| Formula | Space group | System | Functional | Remark | Result |
|---|---|---|---|---|---|
| silicon | - | Zn–vacancy pair, net spin moment: 0 μB for charge 0, 1 μB for charge -1 | HSE06 + one-dimensional multiphonon theory | it has rearranged away from the named sites; from an extrapolated curve; other routes probably dominate; such values missed their lab check badly, and real capture can be far faster | direct multiphonon electron capture cross-section at 300 K, charge state 0 1.6e-24 cm²; direct multiphonon electron capture cross-section at 450 K, charge state 0 6e-23 cm²; direct multiphonon rate coefficient for electron capture at T = 300 K into the defect with initial charge q = 0 3.3e-17 cm³/s |
| gaseous SiCl(NMe2) | - | name: chloro(dimethylamido)silicon | PBE0-D3(BJ)//ωB97X-D3(BJ) | not checked against measurements | vertical IP 8.94 eV; IP_ad 8.44 eV; adiabatic electron affinity 0.32 eV; anion VDE 1.25 eV |
| aluminum nitride | - | complex of an O substitutional on N and an Y substitutional on Al, lowest-energy configuration for each charge state | DFT (r2SCAN) | not checked against measurements | relaxation volume (charge state +1, electron reservoir at the VBM) 11.1 Å3; relaxation volume in charge state +1 with the Fermi level at the conduction band minimum 17.8 Å3; sensitivity of the defect formation energy to biaxial tensile strain in the (001) plane, charge state +1, electron chemical potential at the VBM -181 meV/%; rate of change of the formation energy with uniaxial-stress tensile strain along [100], q = +1, Fermi energy at the valence band edge, lowest value over orientations -79 meV/%; upper limit over orientations of the formation energy vs. tensile strain slope, uniaxial stress along [100], charge +1, Fermi energy at the valence band edge -35 meV/% |
| aqueous conversion of [Ba(OH)(H2O)7]⁺ (distorted dodecahedral, singlet) to [Ba(OH)(H2O)5]⁺ (octahedral, singlet) | - | balanced with H2O(l) | r²SCAN-D4/SMD//B3LYP-D4 with no outer waters | not checked against measurements | standard Gibbs energy change (ΔG°, 25 °C) 12.7 kJ mol⁻¹ |
| a free-standing (110) film of 6 cation layers cut from tetragonal (P42/nmc) HfO2 | - | indexed on a 3.6 × 3.6 × 5.2 Å cell, with 1 × (O replaced by 2 F) on each face per 26 Å² cell | r²SCAN on r²SCAN+rVV10 geometries | not checked against measurements; it may have no barrier to the lower form; only metastable | E<sub>surf</sub> (mean of both faces, relative to the crystal and free HF and H2O at 0 K) 0.32 J/m^2; E<sub>form</sub> referenced to monoclinic P21/c bulk and free molecular HF and H<sub>2</sub>O at 0 K 234.9 meV per cation; abs(E<sub>vac</sub>(top face) − E<sub>vac</sub>(bottom face)) 0.13 eV |
| Si substituting for Al at the coincidence interface of Al3Sc(111) with two sheets of graphene | - | interfacial area of 0.87 nm² per solute, 3:16 surface-cell matching, rotated 30°, strains of 1.8% and 1.8% applied to the graphene | rev-vdW-DF2 | not checked against measurements; an idealized interface, with no sites tried inside the graphene | impurity segregation energy at the most favourable site with respect to a substitutional lattice site in bulk Al<sub>3</sub>Sc (negative = exothermic) -0.48 eV |
| single N-for-O substitution in amorphous-phase InGaZnO<sub>4</sub> | - | O site, originally CN = 3 with r(O–Ga) = 1.83, 1.85 Å and r(O–Zn) = 1.96 Å | HSE06 (relaxed in HSE06) | a learned potential made the glass; not checked against measurements, and a related check on crystals missed; one site in one model | transition level ε(+/0) measured down from the CBM 1.38 eV; transition level ε(0/-) measured down from the CBM 0.58 eV; transition level ε(+/-) measured from the VBM 1.65 eV; transition level ε(+/0) measured from the VBM 1.25 eV; transition level ε(0/-) measured from the VBM 2.05 eV |
| α-quartz SiO2(10-10) with 7.6 vicinal silanols per nm² | - | surface O atom (bonded to 2 Si; 1.6 Å below the surface's top heavy atom; one of 5 alike) | r²SCAN on r²SCAN+rVV10 geometries | - | Bader effective charge of oxygen in the ground state -1.62 e; Q<sub>Bader</sub> of O (final state, incl. core-hole charge) -0.89 e |
| RuAl (CsCl prototype) with Al-for-Ru substitution at the asymmetric (3 -4 0)/(2 -11 10) CSL boundary (Σ75, 52.2°) | - | antisite coverage 3.0 atoms/nm², most stable arrangement identified | DFT-PBEsol | not checked against measurements | avg. segregation energy per anti-site atom (ref. substitutional site in bulk RuAl, negative = attractive) -1.11 eV |
| antipolar Pbca-Hf<sub>0.5</sub>Zr<sub>0.5</sub>O<sub>2</sub> with 3.12% of the host cations replaced by calcium and 1.56% of the oxygen sites left vacant to compensate | - | ε<sub>xx</sub> = ε<sub>yy</sub> = -1% referred to the polar phase's (001) plane, this phase's own lowest-energy orientation, one SQS realization, Zr<sub>16</sub>Hf<sub>15</sub>CaO<sub>63</sub> | HSE06 on r²SCAN+rVV10 geometries | not checked against measurements | energy above the polar Pca2_1 film -15.2 meV per formula unit |
| SiH<sub>2</sub>F<sub>2</sub> adsorbate on Ni-terminated δ-Ni<sub>2</sub>Si(100) (lattice axes b < a < c) | - | - | rev-vdW-DF2 | - | shortest interfacial Si–Ni bond, adsorbate Si to surface Ni 2.30 angstrom; shortest interfacial H–Ni bond, adsorbate H to surface Ni 1.52 angstrom; F-Si bond length of the adsorbed species 1.61 angstrom; Si-H bond length of the adsorbed species 1.79 angstrom |
| gaseous (tert-butylimido)tris(diethylamido)niobium (Nb(NtBu)(NEt2)3) | - | C atom (bonded to N and 3 C), isolated, in vacuum | r²SCAN on r²SCAN+rVV10 geometries | - | Bader effective charge of carbon in the ground state 0.51 e; Q<sub>Bader</sub> of C (final state, incl. core-hole charge) -0.64 e |
| product complex of the gas-phase ligand exchange Nb(N(CH3)2)5 + AlH3 → NbH(N(CH3)2)4 + AlH2(N(CH3)2) | - | S = 0 | r²SCAN-D4//ωB97X-D3(BJ) | not checked against measurements | enthalpy relative to the separated reactants at 298 K -158.5 kJ mol⁻¹ |
| α-Al2O3 | R-3c | Ga on Al's site, net spin 0 μB at charge 0 and 1 μB at charge -1 | HSE06 + one-dimensional multiphonon theory | one charge is never the lowest (negative U); from an extrapolated curve; such values missed their lab check badly, and real capture can be far faster | direct multiphonon electron capture cross-section at 300 K, charge state 0 1.1e-17 cm²; direct multiphonon electron capture cross-section at 150 K, charge state 0 2.3e-19 cm²; direct multiphonon electron capture cross-section at 450 K, charge state 0 1.1e-16 cm²; direct multiphonon rate coefficient for electron capture at T = 300 K into the defect with initial charge q = 0 2e-10 cm³/s; E<sub>a</sub> of the electron capture cross section around 300 K, defect initially in charge state 0 0.16 eV |
| reaction Mo(N(CH3)2)* → Mo(CH3NCH2)* + H* on Si-terminated Mo5Si3(110) | - | - | harmonic transition-state theory on rev-vdW-DF2 | this method missed its lab check on barriers; the barrier may be too low, as DFT didn't follow the whole path | log₁₀ of the forward rate constant k<sub>f</sub> (s⁻¹) at 200 °C 5.8; log₁₀ of the forward rate constant k<sub>f</sub> (s⁻¹) at 300 °C 7.0; log₁₀ of the forward rate constant k<sub>f</sub> (s⁻¹) at 400 °C 7.9; log10(k<sub>rev</sub>/s⁻¹) at 300 °C, per site at unit coverages 8.4 |
| clean Ru(0001) surface | - | band of the antisymmetric C-H stretch of CH3 bonded to Ru and Si (2 modes per cell) at the reacting site before the step Cl* + SiMe3* → SiMe3Cl (earlier: SiMe3Cl dissociates at its bond to Cl), computational cell 1.0 nm² in area | r²SCAN+rVV10 | such values missed their lab check in r2SCAN+rVV10 | lower end of the band's harmonic frequency range 3101 cm⁻¹; ω<sub>harm</sub> (highest mode of the band) 3106 cm⁻¹ |
| the reaction SiH2I2* → SiHI2* + H* on Mo(321) | - | - | RPBE//rev-vdW-DF2 | it probably has a faster way to split; only an estimate, as no saddle converged; a reactant or product has no intact minimum | saddle-point energy with respect to the gaseous reactant -0.34 eV |
| the gas-phase reaction BiCl3 + NH3 → BiCl2(NH2) + HCl | - | - | r²SCAN-D4//PBE0-D3(BJ) | not checked against measurements | reaction enthalpy at 298 K 82.4 kJ mol⁻¹ |
| bare TiN(100) surface | - | reaction Mo(NtBu)2(NMe2)2 → Mo(NtBu)2(NMe2)* + NMe2* (Mo(NtBu)2(NMe2)2 = bis(tert-butylimido)bis(dimethylamido)molybdenum) at a full inhibitor layer of butylphosphonic acid (bound by BuPO3H2 → PC4H10O3* + ½ H2; 5.6 per nm²), less one molecule per cell,, 1.78 nm² slab cell, gas phase at 10 Pa | transition-state theory on optB88-vdW//r²SCAN+rVV10 | not checked against measurements; from a constrained structure, not a true saddle; with estimated vibrations | log10 k<sub>fwd</sub> (k<sub>fwd</sub> in s⁻¹, adsorbed reactant) at 250 °C -61.5 |
| alpha-aluminum fluoride | R-3c, no. 167 | Ta interstitial defect, at the chemical-potential limit giving the lowest formation energy, Δμ(Ta) = 0 eV (elemental reference) | r²SCAN with HSE06 band edges | a lower state may be missing; an unsure finite-size correction; not checked against measurements | ΔE<sub>f</sub>(q = +5) with the Fermi energy at the VBM -15.22 eV; ΔE<sub>f</sub>(q = +4) with the Fermi energy at the VBM -12.73 eV; ΔE<sub>f</sub>(q = +3) with the Fermi energy at the VBM -9.55 eV; ΔE<sub>f</sub>(q = +2) with the Fermi energy at the VBM -4.74 eV; ΔE<sub>f</sub>(q = -3) with the Fermi energy at the VBM 39.41 eV; formation energy with the Fermi level at midgap 5.78 eV |
| an isolated pair of neutral B and Zn atoms | - | lowest electronic state found, classical scattering by the repulsive part of the potential, by centre-of-mass energy | scalar-relativistic LDA | not checked against measurements | σ<sub>MT</sub>(E = 100 eV) 1.89 Å²; σ<sub>MT</sub>(E = 300 eV) 1.04 Å²; σ<sub>MT</sub>(E = 1000 eV) 0.470 Å²; σ<sub>MT</sub>(E = 3000 eV) 0.188 Å² |
| Rh<sub>2</sub>Si | Pnma, no. 62 | Rh vacancy | DFT (r2SCAN) | not checked against measurements | migration volume along c 2.5 Å3; ν* (Vineyard), ∥ c 18 THz; modulus of the saddle-point imaginary phonon frequency for c-axis migration 3.4 THz |
| regular Si-Si bond with added H near the interface of SiO2 on Si(001) | - | distance from interface 2 into the amorphous SiO<sub>2</sub>: 0.2 Å | hybrid DFT (HSE06) | one site in one model; the passivant doesn't stay bonded at the defect; not checked against measurements | E<sub>b</sub> (relative to H_i at 7.1 Å depth in Si, E<sub>F</sub> = E<sub>C</sub> of Si, positive if bound) 0.49 eV |
| amorphous In-Ga-Zn-O (In:Ga:Zn = 2:2:1) | - | In atom (neighbours O at 2.17, 2.19, 2.22, 2.24, 2.24 and 2.25 Å; nearest metal Ga at 2.93 Å; 2.3 Å from the defect) at interstitial H (charge +1; as a hydroxyl; nearest metals In at 2.3 Å, Ga at 2.6 Å, In at 2.6 Å, In at 2.7 Å and Ga at 2.9 Å) | HSE06 ΔSCF on r²SCAN geometries | not checked against measurements; a learned potential made the glass; without the cell's charged background, about 0.2 eV higher per unit of positive charge | In 3d core-level binding energy shift relative to the In average in the defect-free film 0.42 eV |
| BaF2(111) | - | reaction Ba(acac)2* → Ba vacancy + Ba(acac)2(g) at a top Ba atom (originally bonded to 7 F), 1.48 nm² cell | ωB97M-V//r²SCAN+rVV10 | not checked against measurements | ΔE<sub>des</sub> of the etch product 5.31 eV |
| gaseous AuCl(PH3) | - | - | PBE0-D3(BJ) | - | Au-Cl bond distance, center to ligand 2.249 angstrom; Au-P bond distance, center to ligand 2.207 angstrom; IAO charge on the central Au 0.34 e; Bader charge of the central Au atom 0.12 e |
| SiH2 adsorbed on Si-terminated MnP-type RhSi(011) (axes b < a < c) | - | - | rev-vdW-DF2 | - | shortest interfacial Si–Rh bond, adsorbate Si to surface Rh 2.37 angstrom; Si-H bond length of the adsorbed species 1.50 angstrom |
| CH<sub>4</sub> on CH<sub>3</sub>-covered, Al-terminated θ-CuAl<sub>2</sub>(001) (CH<sub>3</sub> coverage 4.1 nm⁻²) | - | slab area 1.46 × 10⁻¹⁴ cm² per cell | r²SCAN+rVV10//rev-vdW-DF2 | the same calculation in rev-vdW-DF2 missed its lab check on clean surfaces; the surface itself rearranges | adsorption energy ΔE<sub>ads</sub> (exothermic negative) -0.43 eV; shift in adsorption energy vs. the clean surface (positive if weaker) -0.31 eV |
| Sn_6 on single-layer MoS<sub>2</sub> | - | adsorbed without reacting with the surface | DFT-PBEsol | the same calculation in r2SCAN+rVV10 missed its lab check | energy of the heaped or upright form less the flat-lying form -1.40 eV |
| SiH<sub>3</sub>CH<sub>3</sub> on the Co/Si-terminated (100) surface of CoSi | - | - | r²SCAN+rVV10//rev-vdW-DF2 | the same calculation in rev-vdW-DF2 missed its lab check on binding energies; the slab's lower magnetic state isn't used | adsorption free energy in the harmonic approximation at 200 °C and 10 Pa -0.27 eV; adsorption free energy in the harmonic approximation at 300 °C and 10 Pa -0.03 eV; adsorption free energy in the harmonic approximation at 400 °C and 10 Pa 0.22 eV |
| gaseous SnEt2Cl2⁺ | - | doublet, cation of: dichlorodiethyltin | ωB97X-D3(BJ) | - | Cl-Sn-Cl bond angle 111 ° |
| Lu<sub>5</sub>Tl<sub>3</sub> | P6<sub>3</sub>/mcm, no. 193 | r2SCAN-optimized geometry | HSE06 + Boltzmann transport with a constant mean free path | the same calculation in r2SCAN missed its lab check; the mean Hall coefficient's sign depends on the scattering that is assumed | ordinary Hall coefficient R<sub>0</sub> at 295 K in a weak field parallel to a (negative for electron-like carriers) 3.36 ×10⁻¹⁰ m³/C; normal Hall coefficient at 295 K in a weak magnetic field parallel to c (negative for n-type conduction) -6.12 ×10⁻¹⁰ m³/C; low-field ordinary Hall constant at 295 K, averaged over field directions (positive if hole-like) 0.198 ×10⁻¹⁰ m³/C |